{"formula": "Sn2SiC", "sg": "P3m1, no. 156", "case": "+2% uniaxial strain along [0001], other dimensions held", "xc": "DFT-LDA", "lowest q = 0 optical phonon frequency ν_opt (minus sign if imaginary) [cm⁻¹]": 65.28}
{"formula": "In4GeS3", "sg": "I4/mmm, no. 139", "case": "-1% uniaxial strain along [100]", "xc": "PET-OMat-S (machine-learned potential)", "lowest q = 0 optical phonon frequency ν_opt (minus sign if imaginary) [cm⁻¹]": 30.39}
{"formula": "PbZnSSe", "sg": "P63mc, no. 186", "case": "at 3 GPa", "xc": "DFT-LDA", "lowest q = 0 optical phonon frequency ν_opt (minus sign if imaginary) [cm⁻¹]": 21.01}
{"formula": "Co5Pd", "sg": "P-3m1", "xc": "r²SCAN", "lowest q = 0 optical phonon frequency ν_opt (minus sign if imaginary) [cm⁻¹]": 66.94}